First-principles data

Crystal  Space group  Theory  Optical birefringence  Refractive index
Bi4Ga2Se9  No. 12  r2SCAN, of the electrons alone, at long wavelengths  0.642  3.208
TaO2F  No. 51  r2SCAN, of the electrons alone, at long wavelengths  0.370  1.955